Computed values

Within r²SCAN+rVV10 with HSE06 band edges, Pnma PbBr2(001) on Pnnm InS(010) (remark: this method missed its lab check) is found to have a conduction offset (film less substrate) of 0.28 eV.
tetragonal PbClF(001) with an orthorhombic CoAsS(010) overlayer was studied in r²SCAN+rVV10 with HSE06 band edges (remark: this method missed its lab check), where its conduction offset (film less substrate) equals -0.12 eV.
Within r²SCAN+rVV10 with HSE06 band edges, monoclinic LaNbO4(22-1) with a hexagonal PbI2(0001) [4H polytype] overlayer (remark: this method missed its lab check) is found to have a conduction offset (film less substrate) of -1.84 eV.
rhombohedral Sb2TeSe2(0001) with a cubic AlAs(111)A overlayer was studied in r²SCAN+rVV10 with HSE06 band edges (remark: this method missed its lab check), where its conduction offset (film less substrate) equals 0.60 eV.